Calculations on Mg3Al2O6 in R3m with SevenNet-l3i5 (machine-learned potential) yield a GH of 53.59 GPa, an isotropic Young's modulus in the Voigt–Reuss–Hill (VRH) scheme of 144.2 GPa, a second-order elastic constant C11 of 230.0 GPa, a second-order elastic constant C12 of 146.9 GPa, a second-order elastic constant C13 of 91.97 GPa and a second-order elastic constant C33 of 276.3 GPa.

Calculations on trigonal In2PSb in P3m1 with GGA-PBEsol (remark: doubtful) yield a GH of 23.01 GPa, an isotropic Young's modulus in the Voigt–Reuss–Hill (VRH) scheme of 60.03 GPa, a second-order elastic constant C11 of 83.13 GPa, a second-order elastic constant C12 of 38.44 GPa, a second-order elastic constant C13 of 28.73 GPa and a second-order elastic constant C33 of 103.5 GPa.

With PET-MAD-S 1.6 (machine-learned potential), we obtain for tetragonal AlGaB2As4 in P-42m a GH of 66.49 GPa, an isotropic Young's modulus in the Voigt–Reuss–Hill (VRH) scheme of 160.3 GPa, a frequency of the highest optical mode at Γ in the computed cell of 609.6 cm-1, a νH of 0.205, a hardness (Vickers, empirical estimate) of 10.04 GPa and a polycrystalline longitudinal sound velocity of 6.108 km s⁻¹.

Calculations on Ta3Nb3Ga4 in Amm2 with PET-OMat-S (machine-learned potential) yield a GH of 101.9 GPa, an isotropic Young's modulus in the Voigt–Reuss–Hill (VRH) scheme of 256.1 GPa and a νH of 0.256.

With MACE-MPA-0 (machine-learned potential), we obtain for In2GaSb3 in Imm2 a GH of 20.30 GPa, an isotropic Young's modulus in the Voigt–Reuss–Hill (VRH) scheme of 52.74 GPa, a νH of 0.299, a hardness (Vickers, empirical estimate) of 3.066 GPa, a polycrystalline longitudinal sound velocity of 3.610 km s⁻¹ and a transverse elastic wave velocity in the polycrystal of 1.933 km s⁻¹.

Calculations on Mg3Cd3S3Te2Se in P31m with PET-MAD-S 1.6 (machine-learned potential) yield a GH of 16.16 GPa, an isotropic Young's modulus in the Voigt–Reuss–Hill (VRH) scheme of 43.57 GPa, a frequency of the highest optical mode at Γ in the computed cell of 340.1 cm-1 and an excess enthalpy over a mechanical mixture of P3m1 MgCdSTe and P3m1 MgCdSSe of -0.871 meV per atom.

With PET-OMat-S (machine-learned potential), we obtain for monoclinic Pt4SiGe3 in Pm a GH of 44.67 GPa, an isotropic Young's modulus in the Voigt–Reuss–Hill (VRH) scheme of 121.8 GPa, a frequency of the highest optical mode at Γ in the computed cell of 359.0 cm-1, an excess enthalpy over a mechanical mixture of Pnma PtSi and Pnma PtGe of 3.406 meV per atom, a νH of 0.364 and a polycrystalline longitudinal sound velocity of 4.014 km s⁻¹.

Calculations on HfCl4 in P2/c with PBE+D3(BJ) yield a GH of 6.21 GPa and an isotropic Young's modulus in the Voigt–Reuss–Hill (VRH) scheme of 15.64 GPa.

Calculations on tetragonal AlGaB2P4 in P-42m with PET-OMAD-S+D3(BJ) (machine-learned potential) yield a GH of 65.83 GPa, an isotropic Young's modulus in the Voigt–Reuss–Hill (VRH) scheme of 166.5 GPa and a frequency of the highest optical mode at Γ in the computed cell of 673.1 cm-1.

Calculations on cubic CsCdCl3 with PET-OMat-S (machine-learned potential) yield a GH of 14.25 GPa, an isotropic Young's modulus in the Voigt–Reuss–Hill (VRH) scheme of 36.74 GPa, a second-order elastic constant C11 of 52.18 GPa, a second-order elastic constant C12 of 17.35 GPa, a second-order elastic constant C44 of 12.46 GPa and a νH of 0.289.

With PET-OMat-S (machine-learned potential), we obtain for Zr3MoC4 in C2/m a GH of 165.0 GPa, an isotropic Young's modulus in the Voigt–Reuss–Hill (VRH) scheme of 403.1 GPa and a νH of 0.222.

Calculations on Fe3CoNi2 in C2/m with SevenNet-0 (machine-learned potential) yield a GH of 48.77 GPa, an isotropic Young's modulus in the Voigt–Reuss–Hill (VRH) scheme of 130.9 GPa, a νH of 0.342, a polycrystalline longitudinal sound velocity of 4.911 km s⁻¹, a transverse elastic wave velocity in the polycrystal of 2.409 km s⁻¹ and a Debye temperature ΘD from the average sound velocity of 358.7 K.